Simulation summary

At the r2SCAN+rVV10 level, cubic ordered In$_{0.875}$Al$_{0.125}$P (100) in F$\bar{4}$3m (outermost layer half a plane of In, subsurface 4 P, from the bulk band edges) shows a VBM depth below vacuum of 5.0 eV. According to DFT (r2SCAN), a dilute Ni solute in MoN in P63/mmc (remark: it replaces Mo; with a chemical potential of 0.0 eV for the replaced atom) has a solution enthalpy referenced to the pure solute element of 1.02 eV.